DFT results

A (11-20)-oriented slab of PdRbF6 (about 8 Å thick (on the ordered crystal's own axes)) was studied in DFT (r2SCAN) (remark: doubtful: the average over energy may be far from the value at the Fermi level itself, and can even change the other way), where its D(E) averaged from about 0.2 eV below to about 0.2 eV above E_F equals 1.602 states/eV per atom. The (110) surface of MgV2Ir3 in P4/mmm (9.9 Å film) was studied in r2SCAN+SOC, where its D(E) averaged from about 0.2 eV below to about 0.2 eV above E_F equals 0.847 states/eV per atom. Within hybrid DFT (HSE06), a (110) film of MgZrZn2 (about 9 Å thick, with In for the outermost Mg) is found to have a D(E) averaged from about 0.2 eV below to about 0.2 eV above E_F of 0.466 states/eV per atom. In experiments on UAsS (P4/nmm), the ordered moment is 1.14 μB (for U, neutron diffraction). UAsS in I4/mmm, No. 139 was studied in DFT (r2SCAN), where its D(E) averaged from about 0.2 eV below to about 0.2 eV above E_F equals 0.785 states/eV per atom, its spin polarization P close to the Fermi level equals 81.79 % and its largest single-site spin moment (m_max) equals 2.396 μB.